DFT results

| compound | case | method | remark | result |
|---|---|---|---|---|
| orthorhombic Pca2_1 ZrO2 with Y and Ga on 3.12% and 3.12% of the cation sites and compensating V_O on 1.56% of the O sites | fully relaxed (zero stress), one Zr30YGaO63 SQS realization, single ferroelectric domain, Voigt axes 1 ∥ long lattice vector and 3 ∥ P counted from fluorite | r2SCAN+rVV10 | - | frozen-ion piezoelectric stress coefficient e33 0.62 C/m2; e33, ionic part -1.97 C/m2; clamped-ion component C33 of the elastic tensor 426 GPa |
| orthorhombic Pca2_1 Hf0.5Zr0.5O2 with Al and Ga on 3.12% and 3.12% of the cation sites and compensating V_O on 1.56% of the O sites | fully relaxed (zero stress), one Hf15Zr15AlGaO63 SQS realization, single ferroelectric domain, Voigt axes 1 ∥ long lattice vector and 3 ∥ P counted from fluorite | r2SCAN+rVV10 | - | frozen-ion piezoelectric stress coefficient e33 0.57 C/m2; e33, ionic part -2.00 C/m2; clamped-ion component C33 of the elastic tensor 445 GPa |
| Be-doped wurtzite GaN with 18.8% cation substitution and compensating N vacancies on 6.25% of N sites | zero stress, single Ga39Be9N45 SQS, monodomain state | r2SCAN+rVV10 | - | frozen-ion piezoelectric stress coefficient e33 -0.68 C/m2; e33, ionic part 1.44 C/m2; clamped-ion component C33 of the elastic tensor 427 GPa |
| wurtzite AlN alloyed with Zn and W at 12.5% and 4.17% of the cation sites, respectively | zero stress, single Al40Zn6W2N48 SQS, monodomain state | r2SCAN+rVV10 | - | frozen-ion piezoelectric stress coefficient e33 -0.52 C/m2; e33, ionic part 2.09 C/m2; clamped-ion component C33 of the elastic tensor 452 GPa |
| wurtzite AlN alloyed with Mg and Zr at 16.7% and 16.7% of the cation sites, respectively | (0001)-oriented film at -1% biaxial strain, single Al32Mg8Zr8N48 special quasirandom structure, monodomain | r2SCAN+rVV10 | - | frozen-ion piezoelectric stress coefficient e33 -0.54 C/m2; e33, ionic part 2.61 C/m2; clamped-ion component C33 of the elastic tensor 404 GPa |
| polar orthorhombic (Pca21) ZrO2 | (001) film at +3% biaxial strain, single domain, axis 1 the long one and 3 along the polarization as counted from fluorite | r2SCAN+rVV10 | - | frozen-ion piezoelectric stress coefficient e33 0.59 C/m2; e33, ionic part -3.16 C/m2; clamped-ion component C33 of the elastic tensor 397 GPa |
| polar o-HfO2 co-doped on the cation sublattice with Lu (12.5%) and Ta (12.5%) | fully relaxed (zero stress), one Hf24Lu4Ta4O64 SQS realization, single ferroelectric domain, Voigt axes 1 ∥ long lattice vector and 3 ∥ P counted from fluorite | r2SCAN+rVV10 | - | frozen-ion piezoelectric stress coefficient e33 0.62 C/m2; e33, ionic part -2.05 C/m2; clamped-ion component C33 of the elastic tensor 449 GPa |
| polar orthorhombic (Pca21) ZrO2 with Yb on 6.25% of the cation sites and compensating vacancies on 1.56% of the O sites | stress-free, one quasi-random Zr30Yb2O63 cell, single domain, axis 1 the long one and 3 along the polarization as counted from fluorite | r2SCAN+rVV10 | - | frozen-ion piezoelectric stress coefficient e33 0.61 C/m2; e33, ionic part -2.06 C/m2; clamped-ion component C33 of the elastic tensor 418 GPa |
| orthorhombic Pca2_1 ZrO2 with Gd and Ce on 6.25% and 3.12% of the cation sites and compensating V_O on 1.56% of the O sites | fully relaxed (zero stress), one Zr29Gd2CeO63 SQS realization, single ferroelectric domain, Voigt axes 1 ∥ long lattice vector and 3 ∥ P counted from fluorite | r2SCAN+rVV10 | - | frozen-ion piezoelectric stress coefficient e33 0.59 C/m2; e33, ionic part -2.09 C/m2; clamped-ion component C33 of the elastic tensor 411 GPa |
| wurtzite AlN alloyed with Zn and Si at 8.33% and 8.33% of the cation sites, respectively | (0001)-oriented film at -3% biaxial strain, single Al40Zn4Si4N48 special quasirandom structure, monodomain | r2SCAN+rVV10 | - | frozen-ion piezoelectric stress coefficient e33 -0.62 C/m2; e33, ionic part 1.53 C/m2; clamped-ion component C33 of the elastic tensor 550 GPa |
| wurtzite AlN with 16.7% La on the cation sublattice | (0001)-oriented film at -1% biaxial strain, single Al40La8N48 special quasirandom structure, monodomain | r2SCAN+rVV10 | - | frozen-ion piezoelectric stress coefficient e33 -0.69 C/m2; e33, ionic part 1.71 C/m2; clamped-ion component C33 of the elastic tensor 413 GPa |
| wurtzite GaN with 41.7% Sc on the cation sublattice | zero stress, single Ga28Sc20N48 SQS, monodomain state | r2SCAN+rVV10 | - | frozen-ion piezoelectric stress coefficient e33 -0.86 C/m2; e33, ionic part 2.85 C/m2; clamped-ion component C33 of the elastic tensor 336 GPa |
| polar orthorhombic (Pca21) ZrO2 with Ti on 6.25% of the cation sites | Zr30Ti2O64 SQS (one configuration), (111) film, in-plane strain 0% biaxial, single domain, long axis labelled 1, polarization axis labelled 3 with its sense taken from the fluorite parent | r2SCAN+rVV10 | - | frozen-ion piezoelectric stress coefficient e33 0.67 C/m2; e33, ionic part -2.84 C/m2; clamped-ion component C33 of the elastic tensor 427 GPa |
| Pca2₁ HfO2 with 6.25% Sc on cation sites, compensated by vacancies on 1.56% of O sites | Hf30Sc2O63 SQS (one configuration), (001) film, in-plane strain +2% biaxial, single domain, long axis labelled 1, polarization axis labelled 3 with its sense taken from the fluorite parent | r2SCAN+rVV10 | - | frozen-ion piezoelectric stress coefficient e33 0.54 C/m2; e33, ionic part -2.42 C/m2; clamped-ion component C33 of the elastic tensor 428 GPa |
| wurtzite Al0.75Sc0.25N with Y on 8.33% of the cation sites | stress-free, one quasi-random Al32Sc12Y4N48 cell, single domain | r2SCAN+rVV10 | - | frozen-ion piezoelectric stress coefficient e33 -0.50 C/m2; e33, ionic part 2.88 C/m2; clamped-ion component C33 of the elastic tensor 365 GPa |
| oxygen-deficient ferroelectric o-phase Hf0.25Zr0.75O2 (Pca2_1), uncompensated, O-site vacancy fraction 4.69% | fully relaxed (zero stress), one Zr24Hf8O61 SQS realization, single ferroelectric domain, Voigt axes 1 ∥ long lattice vector and 3 ∥ P counted from fluorite | r2SCAN+rVV10 | - | frozen-ion piezoelectric stress coefficient e33 0.66 C/m2; e33, ionic part -2.80 C/m2; clamped-ion component C33 of the elastic tensor 402 GPa |
| Pca2₁ ZrO2 with 6.25% Sr on cation sites, compensated by vacancies on 3.12% of O sites | Zr30Sr2O62 SQS (one configuration), (001) film, in-plane strain -2% biaxial, single domain, long axis labelled 1, polarization axis labelled 3 with its sense taken from the fluorite parent | r2SCAN+rVV10 | functionals disagree widely | frozen-ion piezoelectric stress coefficient e33 0.58 C/m2; e33, ionic part -1.72 C/m2 |
| polar orthorhombic (Pca21) ZrO2 with Ni on 3.12% of the cation sites and compensating vacancies on 1.56% of the O sites | stress-free, one quasi-random Zr31NiO63 cell, single domain, axis 1 the long one and 3 along the polarization as counted from fluorite | r2SCAN+rVV10 | - | frozen-ion piezoelectric stress coefficient e33 0.62 C/m2; e33, ionic part -2.09 C/m2; clamped-ion component C33 of the elastic tensor 416 GPa |
| Ge-doped polar orthorhombic (Pca2_1) ZrO2 with Ge on 6.25% of the cation sites and uncompensated vacancies on 1.56% of the O sites | fully relaxed (zero stress), one Zr30Ge2O63 SQS realization, single ferroelectric domain, Voigt axes 1 ∥ long lattice vector and 3 ∥ P counted from fluorite | r2SCAN+rVV10 | - | frozen-ion piezoelectric stress coefficient e33 0.63 C/m2; e33, ionic part -2.44 C/m2; clamped-ion component C33 of the elastic tensor 418 GPa |
| wurtzite AlN with Mg and Zr substituting for 12.5% and 12.5% of all cations, respectively, and successively filling neighboring (0001) planes | relaxed lattice, Al36Mg6Zr6N48 simulation cell, single ferroelectric domain | r2SCAN+rVV10 | - | frozen-ion piezoelectric stress coefficient e33 -0.55 C/m2; e33, ionic part 1.88 C/m2; clamped-ion component C33 of the elastic tensor 413 GPa |
| wurtzite AlN with Zn on 8.33% of the cation sites and Sn on 8.33% of the cation sites | stress-free, one quasi-random Al40Zn4Sn4N48 cell, single domain | r2SCAN+rVV10 | - | frozen-ion piezoelectric stress coefficient e33 -0.47 C/m2; e33, ionic part 2.03 C/m2; clamped-ion component C33 of the elastic tensor 455 GPa |
| wurtzite GaN with 25% Sb on the cation sublattice | zero stress, single Ga36Sb12N48 SQS, monodomain state | r2SCAN+rVV10 | functionals disagree widely | frozen-ion piezoelectric stress coefficient e33 -1.04 C/m2; e33, ionic part 0.73 C/m2 |
| silicon-doped wurtzite AlN (6.25% of the cation sites) with 2.08% compensating cation vacancies | (0001)-oriented film at +3% biaxial strain, single Al44Si3N48 special quasirandom structure, monodomain | r2SCAN+rVV10 | - | frozen-ion piezoelectric stress coefficient e33 -0.28 C/m2; e33, ionic part 2.42 C/m2; clamped-ion component C33 of the elastic tensor 423 GPa |
| Pca2₁ ZrO2 with 3.12% Ba on cation sites, compensated by vacancies on 1.56% of O sites | Zr31BaO63 SQS (one configuration), (111) film, in-plane strain -1% biaxial, single domain, long axis labelled 1, polarization axis labelled 3 with its sense taken from the fluorite parent | r2SCAN+rVV10 | - | frozen-ion piezoelectric stress coefficient e33 0.61 C/m2; e33, ionic part -2.54 C/m2; clamped-ion component C33 of the elastic tensor 416 GPa |
| wurtzite Al0.67Sc0.33N with 8.33% Y on the cation sublattice | (0001)-oriented film at +2% biaxial strain, single Al28Sc16Y4N48 special quasirandom structure, monodomain | r2SCAN+rVV10 | - | frozen-ion piezoelectric stress coefficient e33 -0.34 C/m2; e33, ionic part 3.66 C/m2; clamped-ion component C33 of the elastic tensor 327 GPa |
| ZnO in the wurtzite structure | (0001) thin film under -1% epitaxial strain, equal biaxial, single domain | r2SCAN+rVV10 | - | frozen-ion piezoelectric stress coefficient e33 -0.71 C/m2; e33, ionic part 1.92 C/m2; clamped-ion component C33 of the elastic tensor 331 GPa |
| wurtzite AlN alloyed with Mg and Zr at 8.33% and 8.33% of the cation sites, respectively | (0001)-oriented film at 0% biaxial strain, single Al40Mg4Zr4N48 special quasirandom structure, monodomain | r2SCAN+rVV10 | - | frozen-ion piezoelectric stress coefficient e33 -0.45 C/m2; e33, ionic part 2.37 C/m2; clamped-ion component C33 of the elastic tensor 428 GPa |
| Pca2₁ HfO2 with 18.8% In on cation sites, compensated by vacancies on 4.69% of O sites | fully relaxed (zero stress), one Hf26In6O61 SQS realization, single ferroelectric domain, Voigt axes 1 ∥ long lattice vector and 3 ∥ P counted from fluorite | r2SCAN+rVV10 | functionals disagree widely | frozen-ion piezoelectric stress coefficient e33 0.46 C/m2; e33, ionic part -0.25 C/m2 |
| wurtzite GaN with 16.7% Y on the cation sublattice | (0001)-oriented film at +3% biaxial strain, single Ga40Y8N48 special quasirandom structure, monodomain | r2SCAN+rVV10 | - | frozen-ion piezoelectric stress coefficient e33 -0.71 C/m2; e33, ionic part 2.56 C/m2; clamped-ion component C33 of the elastic tensor 358 GPa |
| indium-doped wurtzite ZnO (4.17% of the cation sites) with 2.08% compensating cation vacancies | zero stress, single Zn45In2O48 SQS, monodomain state | r2SCAN+rVV10 | - | frozen-ion piezoelectric stress coefficient e33 -0.64 C/m2; e33, ionic part 2.54 C/m2; clamped-ion component C33 of the elastic tensor 302 GPa |
| polar o-ZrO2 co-doped on the cation sublattice with Si (6.25%) and Ce (6.25%) | fully relaxed (zero stress), one Zr28Si2Ce2O64 SQS realization, single ferroelectric domain, Voigt axes 1 ∥ long lattice vector and 3 ∥ P counted from fluorite | r2SCAN+rVV10 | - | frozen-ion piezoelectric stress coefficient e33 0.57 C/m2; e33, ionic part -2.67 C/m2; clamped-ion component C33 of the elastic tensor 418 GPa |
| polar orthorhombic (Pca21) ZrO2 with Ce on 6.25% of the cation sites | Zr30Ce2O64 SQS (one configuration), (111) film, in-plane strain -3% biaxial, single domain, long axis labelled 1, polarization axis labelled 3 with its sense taken from the fluorite parent | r2SCAN+rVV10 | - | frozen-ion piezoelectric stress coefficient e33 0.67 C/m2; e33, ionic part -3.62 C/m2; clamped-ion component C33 of the elastic tensor 452 GPa |